First-principles data

orthorhombic MnNi₄ (Cmmm) was studied in DFT-r2SCAN, where its net magnetic moment μ equals 1.3 μ_B/atom. Experimentally, Ni0.8Mn0.2 (alloy) has a saturation moment per atom of 0.43 μB (96 K, at elevated temperature, not extrapolated to 0 K, magnetization).
perite (PbBiO₂Cl) was studied in DFT-r2SCAN, where its net magnetic moment μ equals 0.0 μ_B/atom.
Within DFT-HSE06, scheelite RbTcO₄ is found to have a net magnetic moment μ of 0.0 μ_B/atom.
rock-salt YSe was studied in DFT-r2SCAN, where its net magnetic moment μ equals 0.0 μ_B/atom.
AlCl3 (C2/m) was studied in DFT-r2SCAN, where its net magnetic moment μ equals 0.0 μ_B/atom.
MnZr7(P2O7)8 (P-1) was studied in PBE0 (remark: the magnetic order is undecided), where its net magnetic moment μ equals 0.0 μ_B/atom.
monoclinic YV₃O₉ (C2/c) was studied in DFT-HSE06, where its net magnetic moment μ equals 0.0 μ_B/atom.
CaV5O7 (P21) was studied in r2SCAN+U, where its net magnetic moment μ equals 0.0 μ_B/atom.